DD-PBE0 on HSE06 geometries run on monoclinic zirconium oxide, Mg on the Zr site paired with interstitial H, charge 0, spin 1/2, about C1 symmetry, nucleus: Zr with 7 O at 2.08 to 2.19 Å, 2.08 Å from the atom with the most spin (remark: this charge is never the stable one; the isotropic part lacks core polarization) finished: ⁹¹Zr anisotropic hyperfine coupling constant b (A∥ = a + 2b) = -0.56 MHz
PBEsol on HSE06 geometries run on ordered Hf0.5Zr0.5O2 in Pc, Al on the Hf site paired with N on the O site, polar orthorhombic phase, Hf and Zr in alternate (001) planes, charge +3, spin 1/2, on the O site with 2 Hf and 1 Zr at a mean 2.11 Å, about C1 symmetry, nucleus: Zr with 7 O at 2.05 to 2.32 Å, 3.11 Å from the atom with the most spin (remark: the isotropic part lacks core polarization) finished: ⁹¹Zr anisotropic hyperfine coupling constant b (A∥ = a + 2b) = -3.70 MHz